Simulation summary

Formula & Case & Theory & Remark & Average cation–OH bond length for 2-fold coordinated OH on the negative polar surface [Å] & Average net Bader charge of 2-fold cation-coordinated OH at the negative polar surface [e] \\
\hline
freestanding Hf0.5Zr0.5O2 membrane with (111) faces and 5 cation layers, derived from the polar oIII polymorph (Pca2_1) & polar c axis, layer-by-layer Hf/Zr ordering, NH2⁻ and H⁺ adsorbed on the positive and negative faces respectively, each at 1 per 45 Å² & r2SCAN+rVV10 & not checked against measurements & 2.20 & -0.71 \\